First-principles data

At the DFT (PBEsol) level, a neutral hafnium-site vacancy (VHf) (site 1 of 2) in ordered Hf0.8Zr0.2N [R-3m, no. 166] (40-atom cell) shows a mean outward shift of the defect site's first shell of neighbours of 0.094 Å and a largest shift of a host atom of 0.096 Å.
According to DFT (PBE), a neutral gallium-site vacancy (VGa) in gallium antimonide (GaSb) [P3m1, no. 156] (36-atom cell) has a mean outward shift of the defect site's first shell of neighbours of -0.260 Å and a largest shift of a host atom of 0.356 Å.
According to DFT (PBE), a neutral Al vacancy (next to 1 As and 3 Sb) in Ga2Al2As3Sb [R3m] (32-atom cell) has a mean outward shift of the defect site's first shell of neighbours of -0.308 Å and a largest shift of a host atom of 0.350 Å.
At the DFT (PBE) level, a neutral silicon-site vacancy (VSi) (next to 6 Ni and 2 Si) in ordered NiGe0.25Si0.75 [Pm, no. 6] (32-atom cell) shows a mean outward shift of the defect site's first shell of neighbours of 0.026 Å and a largest shift of a host atom of 0.134 Å.
At the DFT (PBE) level, a neutral Ga vacancy (next to 1 As and 3 Sb) in Ga2AlAsSb2 [Cm] (36-atom cell) shows a mean outward shift of the defect site's first shell of neighbours of -0.245 Å and a largest shift of a host atom of 0.287 Å.
According to r2SCAN meta-GGA, a neutral iodine-site vacancy (VI) in Mg2AlN2I [I-4m2, no. 119] (30-atom cell) has a mean outward shift of the defect site's first shell of neighbours of -0.237 Å and a largest shift of a host atom of 0.238 Å.
At the DFT (PBEsol) level, a neutral gallium-on-indium antisite defect (GaIn) (site 1 of 2) in ordered In0.5Ga0.25Al0.25N [I-4, no. 82] (32-atom cell) shows a mean outward shift of the defect site's first shell of neighbours of -0.144 Å and a largest shift of a host atom of 0.146 Å.
According to DFT (PBEsol), a neutral Mo vacancy in NbMoGe4 [Pmc21] (24-atom cell) has a mean outward shift of the defect site's first shell of neighbours of -0.019 Å and a largest shift of a host atom of 0.234 Å.
At the DFT-LDA level, a neutral indium-on-aluminum antisite defect (InAl) in ordered In0.5Al0.5P0.5Sb0.5 [R3m, no. 160] (28-atom cell) shows a mean outward shift of the defect site's first shell of neighbours of 0.138 Å and a largest shift of a host atom of 0.158 Å.
At the DFT (PBE) level, a neutral oxygen-site vacancy (VO) (site 3 of 3) in Ba2YTi3O8 [P4/mmm, no. 123] (28-atom cell) shows a mean outward shift of the defect site's first shell of neighbours of 0.219 Å and a largest shift of a host atom of 0.241 Å.
According to DFT (PBEsol), a neutral cesium-site vacancy (VCs) in beta-cesium chloride (32-atom cell) has a mean outward shift of the defect site's first shell of neighbours of 0.169 Å and a largest shift of a host atom of 0.169 Å.
According to r2SCAN meta-GGA, a neutral tin-site vacancy (VSn) in ordered Sn0.25Si0.75 [C2, no. 5] (32-atom cell) has a mean outward shift of the defect site's first shell of neighbours of -0.727 Å and a largest shift of a host atom of 1.875 Å.
At the DFT-LDA level, a neutral titanium-site vacancy (VTi) in titanium nitride (TiN) [I4/mmm, no. 139] (under -4.5% of biaxial strain in the (001) plane, 32-atom cell) shows a mean outward shift of the defect site's first shell of neighbours of 0.009 Å and a largest shift of a host atom of 0.069 Å.
According to DFT (PBEsol), a neutral oxygen-site vacancy (VO) (next to 3 Ru) in TiRu3O8 [R-3, no. 148] (24-atom cell) has a mean outward shift of the defect site's first shell of neighbours of 0.058 Å and a largest shift of a host atom of 0.200 Å.
At the DFT (PBE) level, a neutral platinum-on-nickel antisite defect (PtNi) (next to 1 Co, 4 Fe and 7 Pt) in Fe3CoPt5Ni3 [P2/m, no. 10] (24-atom cell) shows a mean outward shift of the defect site's first shell of neighbours of 0.039 Å and a largest shift of a host atom of 0.070 Å.
According to DFT (PBEsol), a neutral platinum-site vacancy (VPt) in tetragonal diplatinum silicide (24-atom cell) has a mean outward shift of the defect site's first shell of neighbours of -0.043 Å and a largest shift of a host atom of 0.079 Å.
According to DFT (PBEsol), a neutral Ga vacancy (next to 1 As and 3 P) in Ga2PAs [R3m] (32-atom cell) has a mean outward shift of the defect site's first shell of neighbours of -0.189 Å and a largest shift of a host atom of 0.438 Å.
At the DFT (PBEsol) level, a neutral aluminum-site vacancy (VAl) (site 1 of 2) in Al2B3N5 [R3m, no. 160] (40-atom cell) shows a mean outward shift of the defect site's first shell of neighbours of 0.054 Å and a largest shift of a host atom of 0.137 Å.
According to DFT-LDA, a neutral oxygen-site vacancy (VO) (next to 2 Nb) in TaNbO5 [Pm, no. 6] (28-atom cell) has a mean outward shift of the defect site's first shell of neighbours of 0.087 Å and a largest shift of a host atom of 0.274 Å.
At the DFT (PBEsol) level, a neutral iron-site vacancy (VFe) in La2FeAlO6 [R-3, no. 148] (40-atom cell) shows a mean outward shift of the defect site's first shell of neighbours of 0.104 Å and a largest shift of a host atom of 0.152 Å.
According to r2SCAN meta-GGA, a neutral aluminum-site vacancy (VAl) in luzonite Al0.25Ga0.75As (64-atom cell) has a mean outward shift of the defect site's first shell of neighbours of -0.194 Å and a largest shift of a host atom of 0.194 Å.
According to DFT (PBEsol), a neutral silicon-site vacancy (VSi) (site 1 of 2) in ordered Sn0.25Ge0.25Si0.5O2 [Imm2, no. 44] (36-atom cell) has a mean outward shift of the defect site's first shell of neighbours of 0.160 Å and a largest shift of a host atom of 0.334 Å.
According to DFT (PBE), a neutral Cl vacancy in rock-salt AgCl [Fm-3m] (32-atom cell) has a mean outward shift of the defect site's first shell of neighbours of -0.736 Å and a largest shift of a host atom of 0.784 Å.
At the DFT (PBE) level, a neutral titanium-site vacancy (VTi) in TaTiSi2 [Cmmm, no. 65] (32-atom cell) shows a mean outward shift of the defect site's first shell of neighbours of -0.091 Å and a largest shift of a host atom of 0.119 Å.
According to DFT (PBEsol), a neutral Si vacancy (site 1 of 4) in Si [P-1] (32-atom cell) has a mean outward shift of the defect site's first shell of neighbours of -0.308 Å and a largest shift of a host atom of 0.609 Å.
At the DFT (PBEsol) level, a neutral yttrium-on-scandium antisite defect (YSc) (site 2 of 3) in YSc3InN5 [R3m, no. 160] (30-atom cell) shows a mean outward shift of the defect site's first shell of neighbours of 0.071 Å and a largest shift of a host atom of 0.081 Å.
According to DFT (PBE), a neutral carbon-site vacancy (VC) in alpha-cristobalite-like carbon dioxide [P41212, no. 92] (24-atom cell) has a mean outward shift of the defect site's first shell of neighbours of 0.129 Å and a largest shift of a host atom of 0.176 Å.
At the r2SCAN meta-GGA level, a neutral magnesium-site vacancy (VMg) in magnesium oxide (MgO) [Fm-3m, no. 225] (32-atom cell) shows a mean outward shift of the defect site's first shell of neighbours of 0.095 Å and a largest shift of a host atom of 0.095 Å.
According to DFT (PBEsol), a neutral selenium-site vacancy (VSe) in Zn3SSeTe [P3m1, no. 156] (24-atom cell) has a mean outward shift of the defect site's first shell of neighbours of -0.139 Å and a largest shift of a host atom of 0.845 Å.
At the DFT (PBEsol) level, a neutral zinc-site vacancy (VZn) (site 4 of 4) in ordered ZnS0.75Se0.25 [P3m1, no. 156] (32-atom cell) shows a mean outward shift of the defect site's first shell of neighbours of -0.149 Å and a largest shift of a host atom of 0.163 Å.
At the DFT (PBEsol) level, a neutral copper-site vacancy (VCu) in Pt2CuAl [P4/mmm, no. 123] (32-atom cell) shows a mean outward shift of the defect site's first shell of neighbours of -0.031 Å and a largest shift of a host atom of 0.056 Å.
According to DFT-LDA, a neutral nitrogen-site vacancy (VN) (site 1 of 8) in Sn2HfGeSi2N8 [Pm, no. 6] (28-atom cell) has a mean outward shift of the defect site's first shell of neighbours of -0.165 Å and a largest shift of a host atom of 0.291 Å.